Computed values

Q: What does CHGNet 0.3.0 (machine-learned potential) give for SnGeSi6 [Pm]?
A: The lowest zone-center optical phonon frequency (negative if imaginary) is 36.55 cm-1.

Task: estimate the r2SCAN meta-GGA result for Na2ScO6Br [R-3].
Answer: lowest zone-center optical phonon frequency (negative if imaginary) 82.87 cm-1

Task: estimate the CAM-B3LYP result for AcAgOTe [P4/nmm].
Answer: lowest zone-center optical phonon frequency (negative if imaginary) 41.51 cm-1

Q: What does rVV10 give for NbW2S4Te2 [Cm] (at 4.5 GPa)?
A: The lowest zone-center optical phonon frequency (negative if imaginary) is 79.97 cm-1.

Q: What does DFT (PBEsol) give for LuCoIrGe2 [I-4m2] (+1.5% biaxial strain in the (001) plane)?
A: The lowest zone-center optical phonon frequency (negative if imaginary) is 86.59 cm-1.

Task: estimate the MACE-MPA-0 (machine-learned potential) result for Ba2Y2LiAg3 [I4mm] (-1.5% uniaxial strain along [001]).
Answer: lowest zone-center optical phonon frequency (negative if imaginary) 40.65 cm-1

Task: estimate the MACE-MPA-0 (machine-learned potential) result for Au5Pd [P4/mmm].
Answer: lowest zone-center optical phonon frequency (negative if imaginary) 38.27 cm-1

Q: What does DFT (PBEsol) give for LiScAuTl [F-43m]?
A: The lowest zone-center optical phonon frequency (negative if imaginary) is 115.3 cm-1.